Calculated properties

Compound  Symmetry  Case  Method  Remark  Result
B2 cobalt monosilicide  -  -  HSE06 hybrid DFT  -  cell volume per atom 10.5 Å3/atom
FeN4 (iron tetranitride)  P-1  -2% (001) biaxial strain  DFT (PBEsol)  -  DOS near EF (about ±0.2 eV) 0.326 states/eV per atom; spin polarisation of the electronic states near the Fermi level -45.28 %; largest single-site spin moment (m_max) 0.135 μ_B; E_strain 12.33 meV atom⁻¹; direction-averaged in-plane stress σip (positive for tension) -14.02 GPa
MgYAlSn2  P3m1  on the lattice of MgYAlGe2  r2SCAN meta-GGA  -  wavenumber of the lowest-lying optical phonon at the Brillouin zone centre (negative if imaginary) 103.9 cm⁻¹
HfWMo2Te8  C2  -  r2SCAN+rVV10  -  DOS near EF (about ±0.4 eV) 0.522 states/eV per atom
In2Ga2PAs3  P3m1  -  HSE06 hybrid DFT  -  calculated band gap 0.48 eV
Cr2MgO5  Cmcm  -  PET-OMat-S (machine-learned potential)  doubtful: it relaxed to a cell whose proportions differ from the given one's by over 8%; without LO-TO splitting  maximum zone-center phonon frequency (no LO-TO splitting) 856 cm⁻¹
ordered SrSe0.25S0.75  Cmmm  -  HISS+SOC  -  B0 52 GPa
ordered AgCl0.75Br0.25  I-42m  -  GFN1-xTB (tight binding)  -  cell volume per atom 28.6 Å3/atom